First-principles data

Formula, Space group, System, Method, Remark, Result
α-Al2O3, R-3c, "Hf on Al's site next to a vacancy of O, charge -1, spin 1, about C1 symmetry, nucleus: O with 4 Al at 1.85 to 2.08 Å, 3.24 Å from the atom with the most spin", r²SCAN on HSE06 geometries, the ground state is unsure, quadrupole coupling eQVzz/h of ¹⁷O 2.17 MHz; net spin on the atom (in its Voronoi cell) 0.056 electrons
ZrSiO4, I41/amd, "vacancy of O next to a vacancy of Si, charge -3, spin 1/2, about Cs symmetry, nucleus: O with 1 Si at 1.63 Å and 2 Zr at 2.16 to 2.23 Å, 2.23 Å from the atom with the most spin", r²SCAN on HSE06 geometries, -, quadrupole coupling eQVzz/h of ¹⁷O -2.73 MHz; net spin on the atom (in its Voronoi cell) 0.007 electrons
monoclinic zirconium oxide, -, "Mn_Zr, charge +1, spin 2, about C1 symmetry, nucleus: O with 1 Mn at 1.89 Å and 3 Zr at 2.19 to 2.32 Å, 1.89 Å from the atom with the most spin", r²SCAN on HSE06 geometries, -, quadrupole coupling eQVzz/h of ¹⁷O -4.32 MHz; net spin on the atom (in its Voronoi cell) 0.002 electrons
anatase titania, -, "Hᵢ-Y_Ti complex, charge +1, spin 1/2, about Cs symmetry, nucleus: O with 3 Ti at 1.92 to 2.00 Å, 2.67 Å from the atom with the most spin, mean of 2 alike", PBEsol on HSE06 geometries, "a lower, rearranged state exists; the sign means little, as η is near 1", quadrupole coupling eQVzz/h of ¹⁷O 1.11 MHz
monoclinic hafnium dioxide, P2₁/c, "Ti_Hf-Si_Hf complex, charge +1, spin 1/2, about C1 symmetry, nucleus: O with 1 Si at 1.77 Å and 2 Hf at 2.35 to 2.50 Å, with the most spin", r²SCAN on HSE06 geometries, "a lower, rearranged state exists", quadrupole coupling eQVzz/h of ¹⁷O 7.22 MHz; net spin on the atom (in its Voronoi cell) 0.460 electrons